Computed values

We ran HSE06 on Cu2CdGeSe2S2 in Pmn21 and found that its calculated minimum direct band gap is 1.19 eV. We ran a thermal average over PBEsol's bands (fitted to HSE06's, with spin-orbit coupling) on AgBSe2 in I-42d and found that its electron conductivity effective mass (HSE06) is 0.380 m_0. When Zn3MnFe8O16 in P-4m2 is calculated with r2SCAN+U (remark: without LO-TO splitting), the top zone-centre optical mode is 657 1/cm. When the (201) facet of Cd3SrO4 in Cmmm, #65 is calculated with r²SCAN, the ionization potential is 4.51 eV.